Computed values

- InSnCu2 in P-3m1, (2,2) superlattice: r2SCAN formation energy 0.00 eV/atom
- CeCuSi in P63/mmc: HSE06 formation energy -0.93 eV/atom